Compound & Symmetry & Theory & Direction-averaged hole mass [mₑ] \\
\hline
SnTiPb$_{2}$O$_{6}$ & I4mm, No. 107 & r²SCAN, averaged at 300 K & 0.73 \\
SnMgO$_{3}$ & R3c, No. 161 & r²SCAN, averaged at 300 K & 2.99 \\